Computed values

crystal	symmetry	system	functional	remark	change in relaxed cleavage energy per hydrogen atom (energy of segregation from the crystal to the cleaved surface, negative means embrittlement) [eV]	relative shift of the relaxed separation work from the pure-crystal value [%]	relaxed cleavage energy (sum over both faces) [J m⁻²]
Al₂O₃	R3̄c, rhombohedral	(011̄2) cleavage with H occupying interstitial sites on the fracture plane, α-Al2O3-type structure, 4.1 H atoms/nm² = 1 per 2D primitive cell, no net charge, split between atomic layers 1.35 Å apart to give two O-terminated faces	r2SCAN meta-GGA	not checked against measurements; may depend on the slab's thickness	-2.09	-34.9	2.56
GaN	P6₃mc, hexagonal	(101̄0) cleavage with H occupying interstitial sites on the fracture plane, B4 structure, planar density of hydrogen atoms 3.02/nm², equivalent to 1 in 2 primitive cells of the plane, zero net cell charge, atomic layers 1.84 Å apart at the cleavage plane, each half ending in Ga and N	r2SCAN meta-GGA	not checked against measurements	-3.51	-45.8	2.01